Computed values

When a Zn atom (bonded to 4 O at 1.88 to 2.09 Å) in InGaZnO4 quenched into the amorphous state at 270 K ps⁻¹ (quenched structure 2, no defects) is calculated with HSE06 on r2SCAN geometries (remark: such values missed their lab check; a learned potential made the glass), the ⁶⁷Zn quadrupole coupling constant (C_Q) is -29.2 MHz.